Simulation summary

- β-Si₃N₄ in P6₃/m, V_N-Si_N, charge +1, spin 1/2, on the N site with 3 Si at a mean 1.73 Å and the N site with 3 Si at a mean 1.74 Å, about C1 symmetry, nucleus: N with 3 Si at 1.74 to 1.79 Å, 4.32 Å from the atom with the most spin: DD-PBE0 on HSE06 geometries ¹⁴N Fermi contact hyperfine constant 20.8 MHz, ¹⁴N anisotropic hyperfine constant b (A∥ = a + 2b) 2.10 MHz, C_Q(¹⁴N) -2.38 MHz, net unpaired spin inside the atomic Voronoi polyhedron 0.042 electrons
- GaN, Feᵢ defect, charge +2, spin 2, about Cs symmetry, nucleus: N with 1 Fe at 1.93 Å and 4 Ga at 1.99 to 2.20 Å, 1.93 Å from the atom with the most spin: PBEsol on HSE06 geometries ¹⁴N Fermi contact hyperfine constant 4.01 MHz, ¹⁴N anisotropic hyperfine constant b (A∥ = a + 2b) 0.26 MHz, C_Q(¹⁴N) -0.23 MHz, net unpaired spin inside the atomic Voronoi polyhedron 0.234 electrons